First-principles data

According to r2SCAN, W on C's site in Si2CN4 in Aea2 has a Bader charge of the W atom in charge state +2 of 2.43 e, a Bader charge of the W atom in charge state +1 of 2.08 e, a Bader charge of the W atom in charge state 0 of 2.37 e, a Bader charge of the W atom in charge state -1 of 1.99 e, a Bader charge of the W atom in charge state -2 of 2.27 e and a Bader charge of the W atom in charge state -3 of 2.08 e.